{"formula": "low-density a-InGaZnO4 model with ρ = 5.24 g·cm⁻³", "case": "O vacancy (charge +1; the missing O was bonded to 1 In and 3 Zn; nearest metals In at 1.9 Å, Zn at 2.3 Å, Zn at 2.3 Å, Zn at 2.5 Å and Ga at 3.8 Å)", "xc": "LAK on r²SCAN geometries", "remark": "not checked against measurements; a learned potential made the glass; this form is never the stable one in HSE06", "square root of the second central moment of the full EPR spectrum due to In, Ga and H hyperfine interactions [mT]": 311.1, "rms width of the whole ESR spectrum from In, Ga and H hyperfine coupling with the dominant nucleus omitted [mT]": 8.6, "spin participation number divided by the number of atoms in the cell (N ≈ 170)": 0.044}
{"formula": "amorphous In-Ga-Zn oxide (In:Ga:Zn = 1:3:6)", "case": "O vacancy (charge +1; the missing O was bonded to 1 In, 2 Ga and 1 Zn; nearest metals Ga at 1.7 Å, Zn at 1.9 Å, In at 2.5 Å, Ga at 2.7 Å and Ga at 3.0 Å)", "xc": "DFT (r2SCAN)", "remark": "not checked against measurements; a learned potential made the glass; it may ionize in a larger cell; this form is never the stable one in HSE06", "square root of the second central moment of the full EPR spectrum due to In, Ga and H hyperfine interactions [mT]": 56.2, "rms width of the whole ESR spectrum from In, Ga and H hyperfine coupling with the dominant nucleus omitted [mT]": 25.0, "spin participation number divided by the number of atoms in the cell (N ≈ 150)": 0.138}
{"formula": "Ga2O3 with an amorphous structure", "case": "interstitial H (charge 0; as unbonded H; nearest metals Ga at 2.6 Å, Ga at 2.9 Å, Ga at 2.9 Å, Ga at 2.9 Å and Ga at 3.0 Å)", "xc": "LAK on r²SCAN geometries", "remark": "not checked against measurements; a learned potential made the glass; the structure isn't a minimum in HSE06; this form is never the stable one in HSE06", "square root of the second central moment of the full EPR spectrum due to In, Ga and H hyperfine interactions [mT]": 24.6, "rms width of the whole ESR spectrum from In, Ga and H hyperfine coupling with the dominant nucleus omitted [mT]": 2.1, "spin participation number divided by the number of atoms in the cell (N ≈ 180)": 0.013}